{"compound": "Si2CSn", "space_group": "Pmm2", "system": "at 5 GPa", "method": "PET-OMat-S (machine-learned potential)", "volume [Å³ per atom]": 17}